First-principles data

Within PBE, rock-salt AlAs [Fm-3m] is found to have a density of states within about 0.2 eV of the Fermi level of 0.418 states/eV per atom, a mean Fermi velocity of 7.399 10⁵ m/s and an energy relative to the wurtzite structure of 271.5 meV/atom.
YScSi$_2$O$_7$ [C2] was studied in PBE, where its energy of formation equals -3.21 eV per atom.
Within r2SCAN, Ge2Si [I-4m2] (+2% biaxial strain in the (110) plane) is found to have a lowest optical phonon at the zone centre (negative if imaginary) of 83.76 cm⁻¹.
Within Tersoff (force field), WZ GaAs is found to have a shear modulus (Hill average) of 39.21 GPa, a Young's modulus (Hill average) of 99.87 GPa and an energy relative to the zinc blende structure of 0.00 meV/atom. In experiments on GaAs (F-43m), the shear modulus is 46.6 GPa and the Young's modulus is 117 GPa.
Within PBEsol, In2GaAlS6 [R3] (ordering with R3 symmetry, 88% of pairs unlike) is found to have a volume of 19.6 Å³ per atom.
Within PBEsol, Ti2Ta2NbCo5 [P4/mmm] is found to have a density of 10.66 g/cm³, a mean distance to the nearest neighbour of 2.557 Å, a lattice constant a of 2.808 Å, a lattice constant c of 16.70 Å and a mean distance from the Co site to its first shell of neighbours of 2.726 Å.
AlNb$_3$C$_2$N$_2$ [Cm] was studied in PBEsol, where its volume equals 10.7 Å³ per atom.
HgNaSb [P6$_3$/mmc] was studied in PBE, where its elastic constant C44 equals 4.02 GPa, its Poisson's ratio (Hill average) equals 0.337, its longitudinal speed of sound in a polycrystal equals 2.330 km/s, its transverse speed of sound in a polycrystal equals 1.156 km/s and its elastic Debye temperature equals 123.7 K.